Calculated properties

Calculations on NiCoO2 (nickel cobalt oxide) (#166) with optB88-vdW yield a volume of 10 Å^3/atom.